Computed values

According to PBE, the neutral Cd vacancy (next to 1 Se and 3 Te) in rhombohedral Cd2SeTe [R3m, no. 160] (32 atoms per supercell) has a calculated widest gap near the Fermi level of 0.282 eV.
According to MACE-MPA-0 (machine-learned potential), Rb substituting for K in α-KHF2 [I4/mcm] (1 in 8) has a substitution energy of 0.12 eV.